Calculated properties

crystal; symmetry; functional; formation energy from the elements [eV/atom]
Ge2SiC2; Ima2, orthorhombic; DFT (PBEsol); 0.58
VZnGa2 intermetallic; I-4m2, tetragonal; DFT (PBEsol); -0.16